GGA-PBEsol run on PdCu3 (Pmmm) finished: ρ = 10.09 g/cm3, ⟨dNN⟩ = 2.530 Å, unit-cell parameter a = 2.681 Å, b-axis length = 3.455 Å, c-axis length = 5.278 Å, mean Cu-site bond distance (CN = 12) = 2.582 Å
GGA-PBE run on Cu₂Zn₃O₅ (Imm2, #44) finished: ρ = 5.538 g/cm3, ⟨dNN⟩ = 1.982 Å, unit-cell parameter a = 3.207 Å, b-axis length = 15.93 Å, c-axis length = 4.732 Å, mean Cu-site bond distance (CN = 4) = 1.990 Å
GGA-PBE run on hcp hafnium (P6₃/mmc, #194) finished: ρ = 13.20 g/cm3, ⟨dNN⟩ = 3.132 Å, unit-cell parameter a = 3.202 Å, c-axis length = 5.056 Å, mean Hf-site bond distance (CN = 12) = 3.167 Å [experimental value: density = 13.3 g/cm³ (hcp, 298 K), a = 3.195, c = 5.055 Å (hcp)]
GGA-PBEsol run on Pb₃Ta₂O₈ (C2, #5) finished: ρ = 9.495 g/cm3, ⟨dNN⟩ = 1.993 Å, unit-cell parameter a = 9.901 Å, b-axis length = 5.843 Å, c-axis length = 7.774 Å, cell angle beta (conventional cell) = 120.2 °
GGA-PBEsol run on germanium dioxide (GeO₂) (Pccn, #56) finished: ρ = 3.596 g/cm3, ⟨dNN⟩ = 1.731 Å, unit-cell parameter a = 4.969 Å, b-axis length = 8.761 Å, c-axis length = 8.879 Å, mean Ge-site bond distance (CN = 4) = 1.739 Å [experimental value: GeO2 (amorphous): density = 3600 kg/m³]
GGA-PBEsol run on Mg₅S₃Se₂ (Cm, #8) finished: ρ = 2.607 g/cm3, ⟨dNN⟩ = 2.471 Å, unit-cell parameter a = 13.53 Å, b-axis length = 4.077 Å, c-axis length = 9.983 Å, cell angle beta (conventional cell) = 119.6 °
PBE+D3(BJ) run on In₂B₃N₄P (R3m, #160) finished: ρ = 5.703 g/cm3, ⟨dNN⟩ = 1.767 Å, unit-cell parameter a = 2.783 Å, c-axis length = 45.46 Å, mean first-shell distance ⟨R⟩ for the In site = 2.118 Å
GGA-PBE run on Ge3Zn5O8 (Pm) finished: ρ = 4.868 g/cm3, ⟨dNN⟩ = 1.929 Å, unit-cell parameter a = 8.121 Å, b-axis length = 3.177 Å, c-axis length = 8.944 Å, cell angle beta (conventional cell) = 96.06 °
r²SCAN run on molybdenum diboride (MoB₂) (P6₃/mmc, #194) finished: ρ = 6.820 g/cm3, ⟨dNN⟩ = 1.948 Å, unit-cell parameter a = 2.925 Å, c-axis length = 7.729 Å, mean Mo-site bond distance (CN = 8) = 2.316 Å [experimental value: MoB2 (phase not stated): density = 7.8 g/cm³]
LDA run on Ca₂TiSnO₆ (P4/mmm, #123) finished: ρ = 4.798 g/cm3, ⟨dNN⟩ = 2.074 Å, unit-cell parameter a = 3.905 Å, c-axis length = 7.779 Å, mean Ca-site bond distance (CN = 12) = 2.759 Å
r2SCAN+rVV10 run on CdPbO₂ (P4/nmm, #129) finished: ρ = 8.727 g/cm3, ⟨dNN⟩ = 2.258 Å, unit-cell parameter a = 4.113 Å, mean Pb-site bond distance (CN = 4) = 2.359 Å
GGA-PBEsol run on BAl₃Sb₂As₂ (Amm2, #38) finished: ρ = 4.332 g/cm3, ⟨dNN⟩ = 2.368 Å, unit-cell parameter a = 4.023 Å, b-axis length = 8.048 Å, c-axis length = 11.49 Å, mean B-site bond distance (CN = 4) = 2.293 Å
GGA-PBEsol run on MgZn3S4 (R3m) finished: ρ = 3.613 g/cm3, ⟨dNN⟩ = 2.332 Å, unit-cell parameter a = 3.835 Å, c-axis length = 37.74 Å, mean S-site bond distance (CN = 4) = 2.353 Å
GGA-PBEsol run on ZrSiC₂ (P3m1, #156), ordered P3m1 structure with 38% unlike-atom pairs finished: ρ = 4.510 g/cm3, ⟨dNN⟩ = 1.970 Å, unit-cell parameter a = 3.322 Å, c-axis length = 22.09 Å
rev-vdW-DF2 run on GaB₃N₂As₂ (Pmm2, #25) finished: ρ = 3.878 g/cm3, ⟨dNN⟩ = 1.643 Å, unit-cell parameter a = 3.136 Å, b-axis length = 6.941 Å, c-axis length = 5.508 Å, mean first-shell distance ⟨R⟩ for the As site = 1.963 Å
PBE+D3(BJ) run on H₂TaVS₆ (R3, #146) finished: ρ = 4.678 g/cm3, ⟨dNN⟩ = 1.939 Å, unit-cell parameter a = 5.657 Å, c-axis length = 16.38 Å, mean V-site bond distance (CN = 6) = 2.342 Å